Within optB88-vdW, Bi2AsN in P4/mmm is found to have a min. optical phonon freq. at Γ (imag. as negative) of -256.4 cm⁻¹.
Be4CdSSe4 in Imm2 was studied in PBEsol, where its calculated minimum direct band gap equals 2.598 eV.
Within PBEsol, CdAl4As4S in R3m (+0.75% biaxial strain in the (0001) plane) (remark: without LO-TO splitting) is found to have a highest Γ-point phonon frequency of 444 cm⁻¹.
SrMgAl4 in P6/mmm (+2% uniaxial strain parallel to [11-20]) was studied in SCAN, where its mean atomic volume equals 22 Å³ per atom.
RbCd4P2As in R-3m ((0001) biaxial strain, ε = +1%) was studied in r²SCAN (remark: without LO-TO splitting), where its highest Γ-point phonon frequency equals 274 cm⁻¹.
Within PBEsol, MgSc3Ag2 in P4/mmm is found to have a min. optical phonon freq. at Γ (imag. as negative) of 75.00 cm⁻¹.
Within RS-DDH+SOC, Ag2SiTeO6 in R3 is found to have a calculated bandgap energy of 3.1 eV.
Within HSE06, V2In in I4/mmm (+3% strain along the [001] axis, no transverse cell relaxation) is found to have a calculated bandgap energy of 0.0 eV.
Fe3Si in Fm-3m was studied in PET-OMat-S (machine-learned potential), where its min. optical phonon freq. at Γ (imag. as negative) equals 250.5 cm⁻¹.
Within HISS, MgHg3SeTe3 in R3m (+1.6% biaxial strain in the (0001) plane) is found to have a mean atomic volume of 33 Å³ per atom.
BiSbSTe2 in Cm (+1% uniaxial strain parallel to [010]) was studied in r²SCAN+D3(BJ), where its longest Te–neighbour distance in the first coordination sphere equals 3.188 Å and its average Poisson strain equals -0.320 %.
Within MS0, Cu3AgBr4 in P-43m is found to have a hole effective mass (harmonic mean over directions) of 0.668 m_0 and a formation energy referenced to the F-43m phases of CuBr and AgBr of 12.26 meV/atom.
Within PET-OMat-S (machine-learned potential), W2ZnSi3 in P4mm is found to have a bulk elastic modulus of 180 GPa.
Within PBEsol, In2BiSbSe4 in P2/m ((001) biaxial strain, ε = -1.6%) is found to have a mean atomic volume of 26 Å³ per atom.
CdGa4P4Se in R3m was studied in PBEsol (remark: doubtful), where its static εr equals 13.
C2H3AgClN in P21/m (at 1.5 GPa) was studied in r²SCAN+D3(BJ), where its min. optical phonon freq. at Γ (imag. as negative) equals 29.48 cm⁻¹.